{"compound": "rhombohedral cadmium(II) selenide (CdSe)", "space_group": "R3m", "method": "PET-MAD-S 1.6 (machine-learned potential)", "G_H [GPa]": 15.91, "aggregate Young's modulus Y (VRH) [GPa]": 43.00, "c11 [GPa]": 71.90, "c12 [GPa]": 38.61, "c13 [GPa]": 34.04, "c33 [GPa]": 76.37, "measured": "CdSe (P63mc): shear modulus = 15.3 GPa, Young's modulus = 42 GPa"}
{"compound": "tetragonal Pt4CoAl5", "space_group": "P4/mmm", "system": "strained +4.5% in shear between [001] and [100]", "method": "v2-sregTM", "electronic density of states near the Fermi level (within about 0.2 eV) [states/eV per atom]": 0.334, "degree of spin polarisation around E_F [%]": 8.07, "largest atomic spin magnetic moment [Bohr magnetons]": 0.869}
{"compound": "monoclinic Mg2Nb2O7", "space_group": "C2/m", "method": "HSE06 hybrid DFT", "cell length a [angstrom]": 6.557, "cell length b [angstrom]": 8.754, "lattice constant c [angstrom]": 5.269, "D_calc [g/cc]": 3.890, "mean nearest-neighbour distance [angstrom]": 1.879, "β angle of the conventional unit cell [deg]": 102.1}
{"compound": "triclinic YScTl2Se4", "space_group": "P-1", "system": "ordered, space group P-1", "method": "r2SCAN meta-GGA", "formation energy [eV/atom]": -1.54}